body-centered cubic columbium, (100) surface plane
functional: r2SCAN+D4
surface energy: 2.57 J m-2
measured: Nb (Im-3m): mean surface energy 2.1 J/m² (high temperature, printed temperature unit doubtful)

Hf2AuAl3 in R-3m, (10-14) surface plane
functional: DFT (r2SCAN)
surface energy: 1.90 J m-2

Pd20Te7 in R-3, (11-23) surface plane
functional: r2SCAN+rVV10
surface energy: 1.23 J m-2

Cr2GaN MAX phase, (10-11) surface plane
functional: DFT (r2SCAN)
surface energy: 1.55 J m-2

LaAlSi in I41md, (112) surface plane
functional: DFT (r2SCAN)
surface energy: 1.04 J m-2

Cu2ZnIn2S5 in C2221, (401) surface plane
functional: DFT (r2SCAN)
surface energy: 0.55 J m-2

C49 TiSi2 in Cmcm, (151) surface
functional: DFT (r2SCAN)
surface energy: 1.75 J m-2

K3InSb2 in Ibam, (010) surface plane
functional: r2SCAN+rVV10
surface energy: 0.24 J m-2

Zn2SnSiAs4 in I-4, (121) surface plane
functional: r2SCAN+rVV10
surface energy: 0.90 J m-2

Zr4Zn2S in Fd-3m, (331) surface plane
functional: DFT (r2SCAN)
surface energy: 1.53 J m-2

Nb3Ge2 in P4/mbm, (100) surface plane
functional: DFT-PBEsol
surface energy: 2.06 J m-2

C14 ZrAl2 in P63/mmc, (21-30) surface
functional: DFT (r2SCAN)
surface energy: 1.81 J m-2

Ti2FeRu4RhB2 in P2/m, (10-1) surface
functional: DFT (r2SCAN)
surface energy: 2.66 J m-2

Cs2SiS3 in C2/m, (11-2) surface
functional: r2SCAN+rVV10
remark: perhaps lowered by a distortion
surface energy: 0.29 J m-2

hexagonal vanadium diboride, (11-22) surface plane
functional: DFT (r2SCAN)
surface energy: 2.38 J m-2

KBiW2O8 (potassium bismuth double tungstate) in C2/c, (110) surface plane
functional: DFT (r2SCAN)
surface energy: 0.52 J m-2

Sr3Ta6Si4O26 in P-62m, (0001) surface
functional: DFT (r2SCAN)
surface energy: 0.91 J m-2

SrSn3Se4 in Pm, (001) surface
functional: r2SCAN+rVV10
surface energy: 0.50 J m-2

Ni3Zn in I4/mmm, (112) surface plane
functional: DFT (r2SCAN)
surface energy: 1.83 J m-2

MgB4 (magnesium tetraboride) in Pnma, (100) surface plane
functional: r2SCAN+rVV10
surface energy: 2.11 J m-2

cubic Laves phase HfW2, (111) surface plane
functional: DFT (r2SCAN)
surface energy: 3.46 J m-2

rhombohedral bismuth iron oxide in R3c, (0001) surface plane
functional: DFT (r2SCAN)
remark: may be polar
surface energy: 1.02 J m-2

spinel zinc iron oxide, (100) surface plane
functional: DFT (r2SCAN)
remark: may be polar
surface energy: 1.19 J m-2

Mg3HfCu8 in R3m, (10-11) surface plane
functional: DFT (r2SCAN)
surface energy: 1.54 J m-2

Tl24MgHg7Br40 in I-4m2, (100) surface plane
functional: DFT (r2SCAN)
remark: perhaps lowered by a distortion
surface energy: 0.13 J m-2

D022 TaPd3 in I4/mmm, (001) surface plane
functional: DFT (LDA)
surface energy: 2.61 J m-2

ScV3O9 in C2/c, (111) surface plane
functional: DFT (r2SCAN)
remark: may be polar
surface energy: 0.72 J m-2

LiScTeSe in P3m1, (10-12) surface plane
functional: r2SCAN+rVV10
surface energy: 0.47 J m-2

ZnSiBi2 in I-42d, (001) surface
functional: DFT (r2SCAN)
surface energy: 0.52 J m-2

Ba3FeN3 in P63/m, (10-11) surface plane
functional: DFT (r2SCAN)
surface energy: 0.55 J m-2

Nb5Ni4P4 in I4/m, (211) surface, no spin
functional: DFT (r2SCAN)
surface energy: 2.38 J m-2

CdIn4As4Se in R3m, (11-23) surface plane
functional: r2SCAN+rVV10
surface energy: 0.74 J m-2